{"compound": "SnAgAu2", "space_group": "Pmmn, orthorhombic", "method": "r2SCAN", "N(E_F) [per eV per atom]": 0.26}